First-principles data

When La2SnS5 in Pbam is calculated with r2SCAN+rVV10, averaged at 300 K, the average effective mass of holes is 0.68 m_e.
We ran r2SCAN+D4, averaged at 300 K on LiGe2BrCl2 in P-3m1 and found that its average effective mass of holes is 0.65 m_e.
When NaMnSb in P4/nmm is calculated with r2SCAN+rVV10, averaged at 300 K, the average effective mass of holes is 0.60 m_e.
We ran r2SCAN, averaged at 300 K on Cd3ZnGe4O12 in R3 and found that its average effective mass of holes is 4.54 m_e.
We ran r2SCAN, averaged at 300 K on CsRbAsP2 in Fmmm and found that its average effective mass of holes is 0.836 m_e.
When Zn2ScGaO5 in R3m is calculated with a calculation of effective masses (r2SCAN on HSE06's structure, without spin-orbit coupling), the average effective mass of holes is 2.47 m_e, the electron density-of-states effective mass is 0.34 m_e, the m*e along the lightest axis is 0.33 m_e, the maximum directional electron effective mass is 0.40 m_e, the vertical energy gap from the conduction band edge to the next band up is 2.27 eV and the hole density-of-states effective mass is 5.01 m_e.
We ran r2SCAN, averaged at 300 K on Cs2Tl2V2O7 in P3m1 and found that its average effective mass of holes is 3.93 m_e.
When ZnSiN2 (zinc silicon nitride) in Pmc21 is calculated with a calculation of effective masses (r2SCAN on HSE06's structure, without spin-orbit coupling), the average effective mass of holes is 1.24 m_e, the electron density-of-states effective mass is 0.33 m_e, the m*e along the lightest axis is 0.34 m_e, the maximum directional electron effective mass is 0.34 m_e, the vertical energy gap from the conduction band edge to the next band up is 2.13 eV and the hole density-of-states effective mass is 2.95 m_e.
When La2MgGeO6 in Fm-3m is calculated with r2SCAN, averaged at 300 K, the average effective mass of holes is 1.72 m_e.
When TlOH in Cmc21 is calculated with a calculation of effective masses (r2SCAN on HSE06+D3's structure, without spin-orbit coupling), the average effective mass of holes is 0.74 m_e, the electron density-of-states effective mass is 1.10 m_e, the m*e along the lightest axis is 0.34 m_e, the maximum directional electron effective mass is 0.60 m_e, the vertical energy gap from the conduction band edge to the next band up is 0.80 eV and the hole density-of-states effective mass is 1.16 m_e.
We ran r2SCAN+rVV10, averaged at 300 K on MgZrNi2Bi2 in I-42d and found that its average effective mass of holes is 0.35 m_e.
We ran r2SCAN, averaged at 300 K on Mg2Ga2O5 in P21 and found that its average effective mass of holes is 11.02 m_e.
When Sr2BiNbO6 in P21/c is calculated with r2SCAN, averaged at 300 K, the average effective mass of holes is 0.57 m_e.
We ran r2SCAN, averaged at 300 K on beta-silver aluminate and found that its average effective mass of holes is 3.267 m_e.
We ran r2SCAN, averaged at 300 K on Y2Se3Br in C2/m and found that its average effective mass of holes is 0.74 m_e.
We ran r2SCAN, averaged at 300 K on NbNS in Pmmn and found that its average effective mass of holes is 0.25 m_e.
We ran r2SCAN+rVV10, averaged at 300 K on SrCuScTe3 in Cmcm and found that its average effective mass of holes is 0.38 m_e.
When Cs2MnSnCl6 in P4/mmm is calculated with r2SCAN+rVV10, averaged at 300 K, the average effective mass of holes is 0.17 m_e.
We ran r2SCAN, averaged at 300 K on Si7O13 in P21 and found that its average effective mass of holes is 0.92 m_e.
We ran PBE, averaged at 300 K on In3VSe4 in I-43m and found that its average effective mass of holes is 1.62 m_e.
We ran r2SCAN, averaged at 300 K on InSBr in Pmmn and found that its average effective mass of holes is 1.03 m_e.
We ran a calculation of effective masses (r2SCAN on HSE06's structure, without spin-orbit coupling) on LaMg3N3 in P63/m and found that its average effective mass of holes is 1.01 m_e, its electron density-of-states effective mass is 0.39 m_e, its m*e along the lightest axis is 0.38 m_e, its maximum directional electron effective mass is 0.51 m_e, its vertical energy gap from the conduction band edge to the next band up is 1.41 eV and its hole density-of-states effective mass is 1.68 m_e.
When zinc-blende ZnS is calculated with r2SCAN, averaged at 300 K, the average effective mass of holes is 0.77 m_e. In experiments on it, the hole mass is 0.59 m_e (zincblende, 300 K).
We ran r2SCAN+rVV10, averaged at 300 K on Zn3TeO6 (zinc orthotellurate) in R3 and found that its average effective mass of holes is 3.42 m_e.
When Li5Cd2O4 in P2/c is calculated with a calculation of effective masses (r2SCAN on HSE06's structure, without spin-orbit coupling), the average effective mass of holes is 1.26 m_e, the electron density-of-states effective mass is 0.65 m_e, the m*e along the lightest axis is 0.51 m_e, the maximum directional electron effective mass is 0.65 m_e, the vertical energy gap from the conduction band edge to the next band up is 0.95 eV and the hole density-of-states effective mass is 1.75 m_e.
We ran a calculation of effective masses (r2SCAN on HSE06's structure, without spin-orbit coupling) on CaGeN2 in I-42d and found that its average effective mass of holes is 1.04 m_e, its electron density-of-states effective mass is 0.32 m_e, its m*e along the lightest axis is 0.29 m_e, its maximum directional electron effective mass is 0.35 m_e, its vertical energy gap from the conduction band edge to the next band up is 1.29 eV and its hole density-of-states effective mass is 1.27 m_e.
When rutile titanium dioxide in P42/mnm is calculated with a calculation of effective masses (r2SCAN on HSE06's structure, without spin-orbit coupling), the average effective mass of holes is 2.16 m_e, the electron density-of-states effective mass is 2.508 m_e, the m*e along the lightest axis is 0.95 m_e, the maximum directional electron effective mass is 1.14 m_e, the vertical energy gap from the conduction band edge to the next band up is 0.35 eV and the hole density-of-states effective mass is 2.405 m_e. When TiO2 (anatase, I41/amd) is measured, the hole mass is 0.8 m_e and the electron mass is 1 m_e (approximate).
When NaCuO2 (sodium cuprate(III)) in C2/m is calculated with r2SCAN, averaged at 300 K, the average effective mass of holes is 3.11 m_e.
We ran a calculation of effective masses (r2SCAN on HSE06's structure, without spin-orbit coupling) on dolomite-type SrSn(BO3)2 and found that its average effective mass of holes is 3.75 m_e, its electron density-of-states effective mass is 0.66 m_e, its m*e along the lightest axis is 0.55 m_e, its maximum directional electron effective mass is 1.07 m_e, its vertical energy gap from the conduction band edge to the next band up is 2.79 eV and its hole density-of-states effective mass is 8.99 m_e.
We ran r2SCAN, averaged at 300 K on TlSbO3 in P-31c and found that its average effective mass of holes is 0.87 m_e.
When 2H-molybdenum ditelluride in P63/mmc is calculated with r2SCAN+D4, averaged at 300 K, the average effective mass of holes is 1.33 m_e.
When SnS2 (tin disulfide) in R-3m is calculated with r2SCAN+rVV10, averaged at 300 K, the average effective mass of holes is 1.32 m_e.